Computed values

## YBO₃ (yttrium orthoborate) (Pnma, No. 62)
HSE06+BSE results
refractive index at λ = 589 nm from the Bethe–Salpeter equation: 2.028

## Ba1 F3 Rb1 (R3c, No. 161)
DFT-HSE06 results
calculated E_g: 7.57 eV

## Ca1 In2 O6 Ti1 (R3, No. 146), external pressure of 6 GPa
DFT-PBEsol results
atomic volume: 11.9 Å3/atom

## ordered Na₀.₅Li₀.₅Cl₀.₇₅Br₀.₂₅ (P4/mmm, No. 123)
MACE-MPA-0+D3(BJ) (machine-learned potential) results
Θ_D (elastic): 333.5 K

## CdHg2Zn2Se5 (I-4m2), +1% biaxial strain in the (001) plane
Stillinger-Weber (force field) results
min. optical phonon freq. at Γ (imag. as negative): 40.38 cm⁻¹

## LaCu2Al3 (P6/mmm)
AM05 results
ΔH_f: -0.42 eV per atom

## Al1 As3 Ga4 N2 (R3m, No. 160), +1% (0001) biaxial strain, out-of-plane dimension fixed
DFT-PBEsol results
calculated E_g: 0.00 eV

## C1 N5 Ta6 (P3̄1m, No. 162)
DFT-PBEsol results
bulk resistivity at room temperature: 20.6 micro-ohm cm

## CdZn4Se3Te2 (Imm2)
DFT-r2SCAN results
ΔH_f: -0.69 eV per atom

## ordered Ge₀.₆₂₅Si₀.₃₇₅ (P4̄3m, No. 215)
GFN1-xTB (tight binding) results
remark: without LO-TO splitting
top zone-centre optical mode: 327 cm⁻¹

## Ti3Ga (Pm-3n)
mBEEF results
calculated E_g: 0.00 eV

## Al1 As4 B3 (R3m, No. 160)
SCAN+rVV10 results
calculated minimum vertical band gap: 1.094 eV

## C1 Hf1 Zr3 (Pm3̄m, No. 221)
MACE-MPA-0 (machine-learned potential) results
ΔH_f: -0.23 eV per atom

## LaZrBi (P4/nmm)
N12 results
atomic volume: 28.7 Å3/atom

## Rh10 Sc1 Zr1 (C2/m, No. 12)
MACE-MPA-0 (machine-learned potential) results
aggregate shear-wave velocity V_S: 3.143 km/s
Θ_D (elastic): 423.5 K

## KAcPH (P4/nmm)
r²SCAN+SOC results
remark: doubtful: it includes the strain energy of another functional's geometry
ΔH_f: -0.82 eV per atom